Si<sub>4</sub>CSn<sub>2</sub>Ge in Cm by HSE (remark: doubtful: the cell and its end members may not have kept one structure) -> mixing enthalpy with respect to Cm Si<sub>4</sub>CGe<sub>3</sub> and Cm Si<sub>4</sub>CSn<sub>3</sub> 145.5 meV/atom